a 3-atom Ti cluster on bare rutile TiO2(110) by r²SCAN+rVV10 (remark: depends on the slab's thickness; this method missed its lab check; reactions weren't searched for, so a lower one may exist) → ΔE (surface-bond-breaking vs lowest-energy intact configuration) -1.50 eV
Pd ad-cluster of 5 atoms on Al(111) by r²SCAN+rVV10 (remark: this method missed its lab check; reactions weren't searched for, so a lower one may exist) → ΔE (surface-bond-breaking vs lowest-energy intact configuration) -1.16 eV